Computed values

## hcp Ru
r2SCAN+D3(BJ)-ATM results
DOS within ~0.2 eV of EF: 0.776 states/eV per atom
mean Fermi speed: 6.750 10⁵ m/s